Computed values

At the DFT (PBEsol) level, randomly placed Ga atoms on Ta sites in Ta in Im-3m (3.0 per 100 lattice sites) shows a d_min(Ga–Ga) of 2.94 angstrom, a closest Ga···Ta contact of 2.81 angstrom and a d_min(Ta–Ta) of 2.78 angstrom.